Calculated properties

Q: What does r2SCAN+rVV10 give for HF adsorption on the bare tetragonal-phase SrTiO3(001) slab, TiO2 termination (molecular adsorption, coverage 0.83 nm⁻²) (remark: the real surface's reconstruction is left out; at best metastable, as a reacted form is lower in r2SCAN+rVV10)?
A: The surface preparation energy (distortion to the adsorption geometry) is 0.08 eV, the deformation energy of the adsorbate is 0.05 eV, the adsorbate-slab interaction energy, excluding deformation energies is -0.68 eV, the adsorption energy contribution from nonlocal vdW correlation is -0.08 eV, the adsorption-induced change in zero-point energy is 0.07 eV and the highest harmonic ν̃ of the adsorbate is 3213 1/cm.